Calculated properties

We ran r2SCAN on InGa4P5 (I-4) and found that its lowest zone-center optical phonon frequency (negative if imaginary) is 101.3 cm⁻¹, its average κ$_{L}$ at 300 K is 48.71 W m-1 K-1, its κ$_{lat}$ ⊥ c at 300 K is 48.88 W m-1 K-1, its κ$_{ph}$ ∥ c at 300 K is 48.37 W m-1 K-1 and its Tr(κ$_{L}$)/3 at 300 K with zero isotopic mass variance is 50.77 W m-1 K-1.

When TiGeSi$_{2}$O$_{8}$ (Immm) (under biaxial strain of -1.6% in the (001) plane) is calculated with r2SCAN+D3(BJ), the lowest zone-center optical phonon frequency (negative if imaginary) is 120.3 cm⁻¹, the relative permittivity ε$_{r}$ (electronic contribution, averaged over directions) is 4.308 and the directionally averaged long-wavelength refractive index is 2.076.

We ran PBEsol on CsRbK$_{2}$ZnAs$_{2}$ (R3m) and found that its lowest zone-center optical phonon frequency (negative if imaginary) is 29.58 cm⁻¹.

When HfTaIn$_{4}$ (P4/mmm) is calculated with rev-vdW-DF2, the lowest zone-center optical phonon frequency (negative if imaginary) is 63.56 cm⁻¹.

We ran PET-OMat-S (machine-learned potential) on Ca$_{2}$MgB$_{2}$O$_{6}$ (C2/m) and found that its lowest zone-center optical phonon frequency (negative if imaginary) is 84.93 cm⁻¹.

We ran PBEsol on ordered Ge$_{0.375}$Si$_{0.625}$ (I$\bar{4}$2m) and found that its lowest zone-center optical phonon frequency (negative if imaginary) is 101.9 cm⁻¹.

When Mg$_{4}$HfGe$_{3}$O$_{12}$ (P$\bar{1}$) is calculated with r2SCAN, the lowest zone-center optical phonon frequency (negative if imaginary) is -67.96 cm⁻¹, the relative permittivity ε$_{r}$ (electronic contribution, averaged over directions) is 3.806 and the directionally averaged long-wavelength refractive index is 1.951.

We ran PET-OMat-S (machine-learned potential) on CoPt3Al4 (R3) (at 6 GPa) and found that its lowest zone-center optical phonon frequency (negative if imaginary) is 99.33 cm⁻¹.

We ran PBEsol on GaAl$_{2}$N$_{3}$ (I4/mmm) (under biaxial strain of -0.8% in the (001) plane) and found that its lowest zone-center optical phonon frequency (negative if imaginary) is 205.0 cm⁻¹, its average κ$_{L}$ at 300 K is 29.01 W m-1 K-1, its κ$_{lat}$ ⊥ c at 300 K is 32.98 W m-1 K-1 and its Tr(κ$_{L}$)/3 at 300 K with zero isotopic mass variance is 29.21 W m-1 K-1.

When HfZrTa$_{2}$Si$_{2}$ (I4mm) is calculated with PBEsol, the lowest zone-center optical phonon frequency (negative if imaginary) is 108.9 cm⁻¹.

We ran HSE06 on Heusler NbRu$_{2}$Ga and found that its lowest zone-center optical phonon frequency (negative if imaginary) is 199.0 cm⁻¹.

We ran HSE06 on TiCoCu (Cmcm) and found that its lowest zone-center optical phonon frequency (negative if imaginary) is 81.78 cm⁻¹.

We ran r2SCAN on Ta3Pd2 (I4/mmm) (+1% biaxial strain in the (001) plane) and found that its lowest zone-center optical phonon frequency (negative if imaginary) is 98.19 cm⁻¹.

We ran SevenNet-0 (machine-learned potential) on Mg$_{9}$InAl$_{2}$ (P4/mmm) and found that its lowest zone-center optical phonon frequency (negative if imaginary) is 50.35 cm⁻¹.

When CdHfO3 (Cmcm) (on the lattice of CaHfO3) is calculated with PBEsol, the lowest zone-center optical phonon frequency (negative if imaginary) is 31.38 cm⁻¹.

We ran r2SCAN on ordered Ba$_{0.5}$Ca$_{1.5}$Zn (P4mm) and found that its lowest zone-center optical phonon frequency (negative if imaginary) is 40.72 cm⁻¹.

When PbCd$_{5}$S$_{6}$ (R3) (lattice parameters set to PbCd$_{5}$Se$_{6}$ values) is calculated with r2SCAN, the lowest zone-center optical phonon frequency (negative if imaginary) is 43.73 cm⁻¹.

When Ba$_{4}$Au$_{4}$BiSb$_{3}$ (P$\bar{4}$3m) is calculated with r2SCAN, the lowest zone-center optical phonon frequency (negative if imaginary) is -35.53 cm⁻¹.

When CdIrNiPb (F$\bar{4}$3m) is calculated with r2SCAN, the lowest zone-center optical phonon frequency (negative if imaginary) is 68.82 cm⁻¹.

When sodium indate (I$\bar{4}$2d) is calculated with HSE06 (remark: doubtful: it relaxed to a cell whose proportions differ from the given one's by over 8%), the lowest zone-center optical phonon frequency (negative if imaginary) is 145.2 cm⁻¹.

When Ca$_{2}$AgCuP$_{2}$ (P$\bar{6}$m2) is calculated with HSE06, the lowest zone-center optical phonon frequency (negative if imaginary) is 74.88 cm⁻¹.

We ran BEEF-vdW on MgHgZn$_{2}$Se$_{4}$ (P3m1) and found that its lowest zone-center optical phonon frequency (negative if imaginary) is 22.70 cm⁻¹.

We ran HSE06 on beta-Sn (I41/amd) (+0.8% biaxial strain in the (100) plane) and found that its lowest zone-center optical phonon frequency (negative if imaginary) is 47.33 cm⁻¹.

We ran MACE-MPA-0 (machine-learned potential) on AgCu$_{2}$AsS$_{4}$ (I$\bar{4}$2m) and found that its lowest zone-center optical phonon frequency (negative if imaginary) is 42.41 cm⁻¹.

We ran GFN1-xTB (tight binding) on titanium diselenide (Pbcn) (under biaxial strain of -0.8% in the (001) plane) (remark: doubtful: it relaxed to a cell whose proportions differ from the given one's by over 8%) and found that its lowest zone-center optical phonon frequency (negative if imaginary) is 47.89 cm⁻¹.

When R-Nb2O5 (C2/m) (-2% uniaxial strain along [001]) is calculated with PET-OMat-S (machine-learned potential), the lowest zone-center optical phonon frequency (negative if imaginary) is 111.8 cm⁻¹.

We ran r2SCAN on hafnium digermanide (Cmcm) and found that its lowest zone-center optical phonon frequency (negative if imaginary) is 77.43 cm⁻¹.

When Ga$_{3}$PAsBi (Imm2) is calculated with PBEsol, the lowest zone-center optical phonon frequency (negative if imaginary) is 38.49 cm⁻¹, the average κ$_{L}$ at 300 K is 8.652 W m-1 K-1 and the Tr(κ$_{L}$)/3 at 300 K with zero isotopic mass variance is 8.730 W m-1 K-1.

When SrRh$_{2}$B$_{2}$N (I4/mmm) (at p = 2.5 GPa) is calculated with r2SCAN, the lowest zone-center optical phonon frequency (negative if imaginary) is 129.9 cm⁻¹.

We ran PBEsol on RbKCa$_{2}$Sb$_{2}$ (P4mm) and found that its lowest zone-center optical phonon frequency (negative if imaginary) is 48.74 cm⁻¹, its relative permittivity ε$_{r}$ (electronic contribution, averaged over directions) is 6.229 and its directionally averaged long-wavelength refractive index is 2.496.

We ran r2SCAN on W$_{3}$VSi$_{2}$C$_{6}$ (P3m1) and found that its lowest zone-center optical phonon frequency (negative if imaginary) is 40.33 cm⁻¹.

When chlorine pentafluoride (Cmc2$_{1}$) is calculated with rVV10, the lowest zone-center optical phonon frequency (negative if imaginary) is -31.40 cm⁻¹.